Compound & Space group & System & Method & Mean atomic volume [Å³ per atom] \\
\hline
L12 FePd3 & Pm-3m & no spin & MS1 & 14 \\
CuGa$_2$Te$_4$ & Ama2, no. 40 & - & r2SCAN+rVV10 & 29 \\